Calculated properties

Calculations on monoclinic Ni$_2$PdZn$_8$ (C2/m) with r²SCAN yield a colour CIELAB (L*) of 79, a colour CIELAB (a*) of 1, a colour CIELAB (b*) of -2 and a colour CIELAB (C*) of 2.
Calculations on orthorhombic AsPO$_4$ (Pnma) with r2SCAN+rVV10 yield an electron mass (along a) of 0.83 m_e, an electron mass (along b) of 1.1 m_e and an electron mass (along c) of 4.2 m_e.
With r2SCAN+U+rVV10, we obtain for CdMnGeCl6 (P42nm) a mean Bader basin volume (Cd) of 15.9 Å³, a mean Bader basin volume (Mn) of 11.4 Å³, a mean Bader basin volume (Ge) of 16.3 Å³ and a mean Bader basin volume (Cl) of 29.4 Å³.
With r²SCAN, we obtain for trigonal LuCuS$_2$ (P3m1) a gap slope with pressure of -30.0 meV/GPa, a calculated gap slope with log volume of 2.52 eV, a calculated least direct gap slope with log volume of -2.68 eV and a hydrostatic bulk modulus of 84.1 GPa.